Computed values

[HSE06 hybrid DFT] MoSi4Ti2V4W [Cm]: energy of formation = -0.30 eV/atom